First-principles data

Formula & Space group & System & Functional & Remark & Result \\
\hline
Hf4Zr3C7 & Cm & B substituting for C (site 4 of 7), 1 in 21 & r2SCAN & - & electronic density of states near the Fermi level (within about 0.4 eV) 0.153 states/eV per atom \\
Heusler AlAu$_2$Sc & - & Pb on the Al site (Pb$_{\mathrm{Al}}$), 1 of 8 replaced & PBEsol & - & electronic density of states near the Fermi level (within about 0.4 eV) 0.388 states/eV per atom \\
monoclinic Mo$_5$Nb & C2/m & - & r2SCAN+SOC & - & electronic density of states near the Fermi level (within about 0.4 eV) 0.543 states/eV per atom \\
hexagonal Rh$_6$CaGe$_3$Sb & P-6m2 & neutral Rh vacancy (V$_{\mathrm{Rh}}$) (11-fold site), 33 atoms per supercell & HSE06 & - & electronic density of states near the Fermi level (within about 0.4 eV) 0.285 states/eV per atom \\
Ca4AuBi3 & P4/mmm & Ag substituting for Au, 1 in 4 & PBEsol & doubtful & electronic density of states near the Fermi level (within about 0.4 eV) 0.342 states/eV per atom \\
monoclinic Co$_6$TiSi$_5$ & P2/m & neutral Si vacancy (V$_{\mathrm{Si}}$) (8-fold site), 48 atoms per supercell & r2SCAN & doubtful: it relaxed to a cell whose proportions differ from the given one's by over 8% & electronic density of states near the Fermi level (within about 0.4 eV) 0.280 states/eV per atom; electron spin polarization in an energy window around E$_F$ 59.35 %; total magnetization of the cell 20.48 μB; largest local magnetic moment (spin contribution) 0.970 μB \\
orthorhombic AlRu$_2$LaO$_6$ & Pmn2$_1$ & - & N12 & - & electronic density of states near the Fermi level (within about 0.4 eV) 0.638 states/eV per atom \\
Sc6Se5S & C2/m & neutral S interstitial, 36-atom cell & vdW-DF2 & - & electronic density of states near the Fermi level (within about 0.4 eV) 0.454 states/eV per atom \\
tetragonal AuPtCa$_2$N & P4/mmm & - & rev-vdW-DF2 & - & electronic density of states near the Fermi level (within about 0.4 eV) 0.440 states/eV per atom \\
SrRh6As4 & P-6m2 & Bi substituting for As (9-fold site), 1 in 12 & TM & - & electronic density of states near the Fermi level (within about 0.4 eV) 0.496 states/eV per atom \\
tetragonal GaMg$_8$ & I4/mmm & - & LDA & - & electronic density of states near the Fermi level (within about 0.4 eV) 0.362 states/eV per atom \\
Zr2GaSb3 & P-4m2 & neutral Sb vacancy (9-fold site), 24-atom cell & r2SCAN & - & electronic density of states near the Fermi level (within about 0.4 eV) 0.437 states/eV per atom \\
tetragonal NbTi$_2$HfN$_4$ & P4mm & Sn on the Ti site (Sn$_{\mathrm{Ti}}$) (site 1 of 2), 1 of 8 replaced & PBEsol & - & electronic density of states near the Fermi level (within about 0.4 eV) 0.399 states/eV per atom \\
rhombohedral GaTiO$_3$ & R3c & - & LDA+SOC & - & electronic density of states near the Fermi level (within about 0.4 eV) 0.619 states/eV per atom; largest local magnetic moment (spin contribution) 0.871 μB; maximum on-site orbital magnetic moment (absolute value) 0.031 μB \\
Ti12SnPb3 & Imm2 & - & r2SCAN & - & electronic density of states near the Fermi level (within about 0.4 eV) 1.101 states/eV per atom; mixing energy relative to Ti$_3$Sn and Ti$_3$Pb in the Cmcm structure 0.280 meV atom⁻¹ \\
tetragonal Bi$_3$Sr$_7$O$_2$ & I4/mmm & neutral O vacancy (V$_{\mathrm{O}}$), 24 atoms per supercell & HSE06 & - & electronic density of states near the Fermi level (within about 0.4 eV) 0.449 states/eV per atom \\
orthorhombic TaMo$_2$TiSe$_8$ & Pmm2 & Bi on the Mo site (Bi$_{\mathrm{Mo}}$) (site 2 of 2), 1 of 8 replaced & r2SCAN & - & electronic density of states near the Fermi level (within about 0.4 eV) 0.445 states/eV per atom \\
orthorhombic FeV$_5$C$_2$ & Pmn2$_1$ & - & PBEsol & - & electronic density of states near the Fermi level (within about 0.4 eV) 0.930 states/eV per atom; mixing energy relative to V$_3$C and Fe$_3$C in the Pnma structure -15.22 meV atom⁻¹ \\
SrMg6Zn4 & P-6m2 & - & HSE06 & - & electronic density of states near the Fermi level (within about 0.4 eV) 0.320 states/eV per atom \\
monoclinic CuTi$_5$Sb$_2$ & C2/c & - & SOGGA & - & electronic density of states near the Fermi level (within about 0.4 eV) 1.185 states/eV per atom \\
C15 V$_2$Ta & Fd-3m & Ti on the vanadium site (Ti$_{\mathrm{V}}$), 1 of 16 replaced & MS-PBEl & - & electronic density of states near the Fermi level (within about 0.4 eV) 1.333 states/eV per atom \\
cubic AuRhMg$_2$ & Fm-3m & - & MGGAC & - & electronic density of states near the Fermi level (within about 0.4 eV) 0.368 states/eV per atom \\
orthorhombic Ti$_7$As$_2$S$_2$ & Imm2 & - & r2SCAN+rVV10 & - & electronic density of states near the Fermi level (within about 0.4 eV) 0.610 states/eV per atom \\
Pt4PdCu7 & P-3m1 & Cd substituting for Cu (site 1 of 4), 14.3% Cd & PBEsol & - & electronic density of states near the Fermi level (within about 0.4 eV) 0.466 states/eV per atom \\
MoVSe2Te2 & P3m1 & W substituting for Mo, 1 in 4 & v2-sregTM & - & electronic density of states near the Fermi level (within about 0.4 eV) 0.243 states/eV per atom; electron spin polarization in an energy window around E$_F$ -27.28 %; total magnetization of the cell 3.465 μB; largest local magnetic moment (spin contribution) 0.891 μB \\
cubic AgW$_3$ & Pm-3m & Nb on the W site (Nb$_{\mathrm{W}}$), 1 of 24 replaced & HSE12s & - & electronic density of states near the Fermi level (within about 0.4 eV) 0.467 states/eV per atom \\
TiMoAl6 & P4/mmm & neutral Al-on-Mo antisite, 32-atom cell & PBEsol & - & electronic density of states near the Fermi level (within about 0.4 eV) 0.369 states/eV per atom \\
Sc8P3S4O & R-3m & As substituting for P, 1 in 6 & HSE06 & - & electronic density of states near the Fermi level (within about 0.4 eV) 0.322 states/eV per atom \\
tetragonal Co$_4$TiGe$_6$ & I-42m & - & LDA & - & electronic density of states near the Fermi level (within about 0.4 eV) 0.602 states/eV per atom \\
trigonal Si$_3$GeSn$_2$ & P3m1 & - & r2SCAN+rVV10 & - & electronic density of states near the Fermi level (within about 0.4 eV) 0.161 states/eV per atom \\
hexagonal Zr$_3$MgC$_2$ & P6$_3$/mmc & - & LDA & - & electronic density of states near the Fermi level (within about 0.4 eV) 0.553 states/eV per atom \\
monoclinic Pt$_3$SrP & C2/m & - & r2SCAN & doubtful: the cell's symmetry or starting geometry may have kept it from a lower structure & electronic density of states near the Fermi level (within about 0.4 eV) 0.383 states/eV per atom \\